{"compound": "Pb4Se2STe", "space_group": "Cm, no. 8", "system": "-1% [001] uniaxial strain", "method": "PBEsol", "lowest q = 0 optical phonon frequency ν_opt (minus sign if imaginary) [cm^-1]": 34.69}
{"compound": "Hf2WPt", "space_group": "Fm-3m", "method": "MACE-MPA-0 (machine-learned potential)", "E_f [eV per atom]": -0.51}